DFT results

compound	space group	case	functional	remark	result
aqueous cleavage of the Si-Si bond of Si(SiH3)(PH2)(OH)-SiH3 (a cluster model of silicon with phosphorus) by HF	-	associative attack at 1 molar etchant, with 3 more water molecules included explicitly	B3LYP-D4/C-PCM	this method missed its lab check	Gibbs free energy at 25 °C of the upper point relative to the lower point (points taken from the ωB97M-V barrier) 109.4 kJ mol⁻¹
clean Si(001)-2×1, with its top layer of Ge	-	reaction S (adatom) + Ge (top layer) → S (top layer) + Ge (adatom) (incorporation of an adatom), slab area 2.36 nm² per cell	RPBE//r²SCAN+rVV10	not checked against measurements	incorporation energy (negative if favourable) -0.52 eV
the gas-phase dissociation HfCl2(OiPr) → HfCl(OiPr) + Cl	-	-	PBE0-D3(BJ)//ωB97X-D3(BJ)	not checked against measurements; the spin-orbit correction may lower a closed shell slightly too much	bond dissociation energy at 0 K 5.27 eV
HCOOH adsorbed on Ru(10-15)	-	-	detailed balance with unit sticking on r²SCAN+rVV10//rev-vdW-DF2	the same calculation in rev-vdW-DF2 missed its lab check on binding energies; some starts fell apart, so it may be short-lived	lg(k_des/s⁻¹) at T = 200 °C 0.6; lg(k_des/s⁻¹) at T = 300 °C 3.4; lg(k_des/s⁻¹) at T = 400 °C 5.4
CH3CH2CH2CH2* → CH3CH2CH2CH* + H* on W(110)	-	-	optB88-vdW//rev-vdW-DF2	not checked against measurements	surface reaction energy ΔE, each adsorbate in its own cell -0.49 eV
tetragonal MoSi2(110) surface (Mo/Si-terminated) containing one Cl-on-Si point defect at a depth of 2.3 Å	-	-	rev-vdW-DF2	-	height of Cl relative to the top atomic plane of the clean surface -2.13 angstrom; off-center displacement of Cl 0.13 angstrom; shortest Cl–Mo distance 2.36 angstrom; shortest Cl–Si distance 2.74 angstrom; partial charge on Cl from Bader analysis -0.66 e; maximal displacement magnitude among host atoms 0.36 angstrom
gas-phase reaction SiCl3OCH3 → SiCl3OCH2 + H	-	-	a collision-limit estimate on r²SCAN-D4//PBE0-D3(BJ) with Lindemann falloff	not checked against measurements	decadic logarithm of the maximum rate coefficient in s⁻¹ at 300 °C in 100 Pa of N2 -18.3
Ag-doped Σ9 (114)[1-10] symmetric tilt grain boundary in bcc Mo	-	occupying Mo lattice sites, 4.75 solutes per nm²	r2SCAN	-	shortest Ag–Mo interatomic distance 2.76 angstrom; Bader charge on the silver solute -0.32 e; grain boundary expansion relative to the clean boundary, measured along the boundary normal 0.11 angstrom
Si(100)-(2×1) with two H atoms per dimer, one at each end	-	C atom (in C3H7Cl2Si; bonded to 2 H and 2 C) of the adsorbed product of the step Si-H* + Si(nPr)Cl3 → Si-Si(nPr)Cl2* + HCl, adsorbed at an areal density of 0.85/nm²	r²SCAN on r²SCAN+rVV10 geometries	the product may have lower forms	Bader effective charge of carbon in the ground state 0.04 e; final-state Bader charge of C, including the core-hole charge -1.07 e; gain in QTAIM electron population of the adsorbate due to the core hole (exaggerates the charge transfer) 0.26
In-Ga-Zn oxide (amorphous, 4:1:1 metal atomic ratio)	-	Ga atom (neighbours O at 1.81, 1.83, 1.85 and 2.00 Å; nearest metal Ga at 2.83 Å; 2.19 Å from the defect) at an O vacancy (charge +2; the missing O was bonded to 2 In and 1 Ga; nearest metals In at 2.1 Å, In at 2.2 Å, Ga at 2.2 Å, In at 3.2 Å and In at 3.9 Å)	LAK on r²SCAN geometries	such values missed their lab check; a learned potential made the glass	⁷¹Ga quadrupolar coupling constant C_Q 31.1 MHz; electric-field-gradient (EFG) asymmetry η 0.50
gas-phase oxidative-addition pathway from MoI4 + NH3 to MoH(NH2)I4	-	-	transition-state theory with Eckart tunneling on r²SCAN-D4//ωB97X-D3(BJ)	the same calculation in ωB97M-V missed its lab check on rates; needs a change of spin, so may be far slower; may be far slower at low pressure	log10 k_HPL (singlet pathway, T = 100 °C, k in cm³/molecule/s) -34.0; log10 k_HPL (singlet pathway, T = 200 °C, k in cm³/molecule/s) -29.7; log10 k_HPL (singlet pathway, T = 300 °C, k in cm³/molecule/s) -26.8; log10 k_HPL (singlet pathway, T = 400 °C, k in cm³/molecule/s) -24.7
non-crystalline Ga2O3	-	O atom (neighbours Ga at 1.84 Å (which has 4 O), Ga at 1.87 Å (4 O), Ga at 2.08 Å (5 O); 3.33 Å from the defect) at an O vacancy (charge +2; the missing O was bonded to 3 Ga; nearest metals Ga at 2.2 Å, Ga at 2.3 Å, Ga at 2.7 Å, Ga at 3.3 Å and Ga at 3.8 Å), 1 eV smearing, energy calibration from the experimental ZnO peak position	r²SCAN with a full core hole	such values missed their lab check; a learned potential made the glass	O K-edge onset energy (σ = 0.25 Mb) 532.56 eV; centroid energy of the O K-edge absorption spectrum between 528 and 548 eV 538.70 eV; O K-edge XAS peak position (1st of 2 peaks) 534.5 eV; O K-edge absorption peak energy (2nd of 2 peaks) 540.6 eV
the second transition state in the aqueous cleavage of the B-O bond of B(OH)2-OSi(OH)3 (a cluster model of borosilicate glass) by NH2O⁻	-	3 further explicit waters, etchant at 1 mol/L, associative path; at this point: B-O breaks	ωB97M-V/SMD//B3LYP-D4	-	B-O Wiberg bond order (bond to the leaving group) 0.22; IAO partial charge of the central B 0.90 e; intrinsic atomic orbital (IAO) charge of the departing oxygen -1.01 e
[Ru(NH3)(OH)(H2O)4]²⁺(aq)	-	octahedrally coordinated, doublet spin state	B3LYP-D4/C-PCM with 12 explicit outer waters	-	mean length of the Ru–ammine bonds 2.085 angstrom; mean bond length ⟨Ru–OH⟩ 1.957 angstrom; average Ru–OH₂ bond length 2.105 angstrom; number of hydrogen bonds donated to outer-sphere water molecules 10; nHB accepted from outer-shell waters 4
zinc-blende SiGe	-	V_{Si}-B_{Ge} complex, alloy with ordered site occupancy, spin-only moment 2 μ_B at charge state -1, 1 μ_B at charge state -2	HSE06 + one-dimensional multiphonon theory	the spin is unsure; the pair isn't bound at some charges; from an extrapolated curve; such values missed their lab check badly, and real capture can be far faster	direct multiphonon electron capture cross-section at 300 K, charge state -1 1.5e-16 cm²; direct multiphonon electron capture cross-section at 150 K, charge state -1 6e-17 cm²; direct multiphonon electron capture cross-section at 450 K, charge state -1 2.1e-16 cm²; electron capture coefficient Cn at 300 K by direct multiphonon capture, initial charge state -1 3.1e-09 cm³/s; Ea of the electron capture cross section around 300 K, defect initially in charge state -1 0.02 eV
4H-SiC	-	Ru_{Si}, 4H polytype, charge 0, on the Si site with 4 C at 1.89 to 1.90 Å, atom: Si with 4 C at 1.88 to 1.89 Å, 3.1 Å from the defect	PBEsol ΔSCF on r²SCAN geometries	such values missed their lab check; the frozen core may make Si's shifts 10 to 20% too large	Si 2p core-level shift relative to the same site in the perfect crystal -0.12 eV; Si 2p binding energy minus its site-averaged value in the defect-free lattice -0.10 eV
amorphous In-Ga-O with In:Ga = 1:2	-	O atom (bonded to 1 In and 2 Ga at 1.81 to 2.15 Å), quenched, defect-free, sample ID 1	r2SCAN	such values missed their lab check; a learned potential made the glass	¹⁷O NMR quadrupolar coupling parameter C_Q 5.39 MHz; electric-field-gradient (EFG) asymmetry η 0.64
bare Cu(111)	-	reaction Cu(hfac)2 → Cu(hfac)* + hfac* (Cu(hfac)2 = bis(hexafluoroacetylacetonato)copper), 1.48 nm² cell, gas at 10 Pa	transition-state theory on r²SCAN+rVV10	this method missed its lab check on sticking probabilities; a lower, reacted state exists	log10(k_rev/s⁻¹) at 250 °C 9.8
In-Ga-Zn oxide (amorphous, 1:1:2 metal atomic ratio)	-	Zn atom (bonded to 4 O; to 5 O without the defect; 3.86 Å from the defect) at an O vacancy holding two H (charge +2; as one H on metal and a hydroxyl; the missing O was bonded to 2 In and 2 Zn; nearest metals In at 2.0 Å, Zn at 2.5 Å, In at 2.8 Å, Zn at 3.1 Å and Zn at 3.5 Å)	r2SCAN	such values missed their lab check; a learned potential made the glass; the sign means little, as η is near 1	QCC C_Q for Zn-67 14.7 MHz; electric-field-gradient (EFG) asymmetry η 0.94
β-Ta2H	-	-	optB88-vdW//rev-vdW-DF2	not checked against measurements	ΔHf(298 K) from Ta(s) and H2(g, 1 bar), harmonic approximation -0.123 eV atom⁻¹
a-InGaZnO4, surface OH number density = 6.9 per nm²	-	etch step *Ga + *OH + HF(g) → *Ga-F + H2O(g) (HF turning OH into H2O, with its F going to Ga), 1.16 nm^2 surface supercell	r²SCAN+rVV10	one patch of a glass that a learned potential made; the surface is metastable, as it has a lower form	new gallium–fluorine bond length in the product 1.75 angstrom
reactant complex of the gas-phase ligand exchange Rh(C2H4)2Cp + AlH3 → RhH(C2H4)2 + AlH2Cp	-	total electron spin 0	ωB97X-D3(BJ)	-	entropy change from the isolated reactants at 298 K and 1 bar -169.0 J/(mol K); r(Rh–Al) for the extra bond linking the two reactants 2.74 angstrom; Mayer bond order of the additional Rh–Al bond between the two reactants 0.32; Hirshfeld charge of the first reactant fragment 0.39 e
isolated neutral Ag–Lu diatomic system	-	state: lowest found, energy reference: free atoms	scalar-relativistic PBE0	not checked against measurements	pair potential V(r) at r = 1.5 Å 24.53 eV; pair potential V(r) at r = 1.6 Å 15.73 eV; pair potential V(r) at r = 1.8 Å 6.063 eV; pair potential V(r) at r = 2 Å 1.704 eV; pair potential V(r) at r = 2.2 Å -0.349 eV; pair potential V(r) at r = 2.4 Å -1.313 eV
monoclinic HfO2	P21/c	interstitial Mo, charge -3, spin 1/2, about C1 symmetry, nucleus: Mo with 4 O at 2.10 to 2.23 Å and 6 Hf at 2.55 to 2.75 Å, part of the defect and with the most spin	DD-PBE0 on HSE06 geometries	this charge is never the stable one	local spin population from Voronoi analysis 0.479 electrons